beta-Zr<sub>2</sub>N<sub>2</sub>S, 300 K by r2SCAN meta-GGA => cutoff frequency for 50% of the phonon heat transport 104 1/cm, cutoff frequency for 90% of the phonon heat transport 228 1/cm
SrB<sub>2</sub>O<sub>4</sub> (space group P2<sub>1</sub>/c, no. 14), 600 K by r2SCAN meta-GGA => cutoff frequency for 50% of the phonon heat transport 91 1/cm, cutoff frequency for 90% of the phonon heat transport 594 1/cm
tetragonal Rb2MnH5 (space group P4/mmm), at 300 K by r2SCAN meta-GGA => cutoff frequency for 50% of the phonon heat transport 41 1/cm, cutoff frequency for 90% of the phonon heat transport 133 1/cm
Ba<sub>2</sub>MgSb<sub>2</sub> (space group Ibam, no. 72), 300 K by r2SCAN+rVV10 => cutoff frequency for 50% of the phonon heat transport 34 1/cm, cutoff frequency for 90% of the phonon heat transport 84 1/cm